Computed values

derived from AFQMC on cohesion (with the RPA's size correction) run on Be2GeSiN4 (space group I-4) finished: correlation contribution to the cohesive energy = 2.01 eV per atom